Relaxed structures from a DFT study of Sr on Hf's site next to Sr on Hf's site in HfO2 (Pca21)

They can include metastable forms, forms that only their symmetry keeps from distorting, and reference structures, such as a clean host or a free molecule. Many lattices were held, and may come from another functional. Learned potentials proposed many of the starting structures, and made any amorphous part.

A supercell with the defect (46 Hf, 96 O and 2 Sr atoms, charge -1, net moment 1 μB), relaxed in HSE06:
144
Lattice="-5.2461 -10.0602 5.0588 -5.2461 5.0301 -10.1176 5.2461 -5.0301 -10.1176" pbc="T T T"
Hf -0.179 -1.172 -17.701
O -1.354 -4.814 -16.447
O -1.395 0.229 -16.405
O -0.716 -2.153 -15.878
Hf -2.431 -6.152 -15.174
Hf 0.177 -3.848 -15.195
Hf -2.434 -1.131 -15.157
O -3.859 -5.229 -13.856
O -1.221 -4.818 -13.891
O -3.836 -0.168 -13.914
O -1.216 0.208 -13.886
O -1.908 -7.207 -13.372
O 0.679 -2.896 -13.366
O -4.524 -2.845 -13.338
O -1.923 -2.151 -13.335
O -4.491 -7.842 -13.07
Hf 2.465 -3.939 -12.785
Hf -0.158 -1.188 -12.652
Hf -2.814 -8.896 -12.617
Hf -5.42 -6.185 -12.568
Hf -0.2 -6.212 -12.626
Hf -2.799 -3.856 -12.623
Hf -2.787 1.174 -12.622
O 3.681 -5.042 -11.511
O -1.383 -9.874 -11.417
O 1.126 -5.092 -11.39
O -1.466 -4.869 -11.354
O -4.019 -0.209 -11.394
O -1.39 0.163 -11.384
O -4.046 -10.249 -11.345
O -4.044 -5.206 -11.33
O 2.188 -2.735 -10.969
O -5.942 -2.178 -10.863
O -5.949 -7.166 -10.754
O -0.704 -7.183 -10.8
O -3.301 -2.867 -10.809
O -0.603 -2.201 -10.836
O -3.291 2.098 -10.787
O -3.285 -7.944 -10.71
Hf -2.465 -11.222 -10.136
Hf -5.07 -8.896 -10.097
Hf 0.156 -8.908 -10.099
Hf -2.475 -6.241 -10.071
Hf 2.769 -6.232 -10.095
Hf 0.056 -3.942 -10.058
Hf -5.075 -3.841 -10.091
Hf -2.429 -1.171 -10.121
Hf -5.064 1.161 -10.111
O -1.359 -9.755 -8.927
O 1.337 -5.238 -8.864
O -3.814 -0.222 -8.868
O -6.411 0.147 -8.86
O -1.205 0.158 -8.875
O -3.88 -10.294 -8.818
O -3.846 -5.224 -8.833
O -6.441 -4.855 -8.832
O -1.243 -4.858 -8.829
O 3.866 -4.942 -8.754
O -1.987 -12.429 -8.609
O 0.764 -2.827 -8.402
O -7.171 -2.188 -8.362
O -4.535 -7.907 -8.27
O 0.683 -7.895 -8.286
O 3.347 -7.273 -8.331
O -7.175 -7.185 -8.288
O -4.539 -2.868 -8.296
O -1.892 -2.212 -8.338
O -4.557 2.147 -8.315
O -1.942 -7.151 -8.214
Sr -0.101 -11.335 -7.591
Hf -2.779 -8.903 -7.593
Hf 2.455 -8.89 -7.566
Hf -5.401 -6.218 -7.576
Hf -2.808 -3.875 -7.571
Hf 2.459 -3.864 -7.609
Hf -5.41 -1.177 -7.584
Hf -0.178 -1.193 -7.61
Hf -2.823 1.183 -7.614
Hf -0.167 -6.225 -7.542
Hf -7.932 -3.888 -7.521
O -9.111 -5.377 -6.4
O -1.426 0.168 -6.377
O -4.029 -10.22 -6.286
O -4.014 -5.236 -6.32
O 1.223 -5.167 -6.335
O -6.58 -4.828 -6.29
O -1.402 -4.824 -6.32
O -4.016 -0.209 -6.343
O 1.335 -10.118 -6.202
O -1.398 -9.776 -6.213
O -1.628 -12.513 -5.989
O -8.535 -2.67 -5.982
O -3.378 2.175 -5.86
O 1.906 -7.783 -5.788
O -5.961 -7.196 -5.792
O -3.333 -2.887 -5.793
O 1.919 -2.829 -5.8
O -5.933 -2.16 -5.783
O -0.706 -2.187 -5.833
O -3.325 -7.89 -5.724
O -0.684 -7.149 -5.718
Hf -2.447 -6.192 -5.054
Hf -2.451 -1.212 -5.088
Sr 0.101 -13.859 -5.049
Hf -5.097 -8.837 -5.041
Hf 0.217 -8.842 -5.036
Hf -7.724 -6.199 -5.048
Hf -5.074 -3.852 -5.048
Hf 0.176 -3.843 -5.05
Hf -2.496 -10.946 -4.937
O -1.227 0.089 -3.884
O -3.837 -5.2 -3.808
O -6.471 -4.839 -3.812
O -1.202 -4.844 -3.805
O -3.859 -0.245 -3.835
O -3.884 -10.169 -3.723
O -1.223 -9.805 -3.736
O -9.044 -5.303 -3.696
O -1.877 -12.205 -3.286
O -7.131 -7.24 -3.27
O 0.727 -2.847 -3.254
O -1.897 -2.235 -3.316
O -4.54 -7.861 -3.232
O -1.929 -7.16 -3.213
O -4.551 -2.855 -3.246
Hf -2.808 -8.805 -2.451
Hf -5.431 -6.17 -2.545
Hf -0.165 -6.184 -2.536
Hf -2.806 -3.852 -2.533
Hf -0.175 -1.181 -2.495
O -4.053 -10.253 -1.274
O -4.028 -5.222 -1.287
O -1.393 -4.824 -1.278
O -1.433 -9.855 -1.219
O -5.947 -7.195 -0.774
O -3.365 -2.827 -0.773
O -3.365 -7.874 -0.685
O -0.689 -2.196 -0.706
Hf -5.164 -8.925 -0.118
Hf -2.44 -11.243 0.016
Hf -2.423 -6.175 -0.016
O -3.869 -10.23 1.246
O -3.727 -5.108 1.178
O -4.548 -8.371 1.805
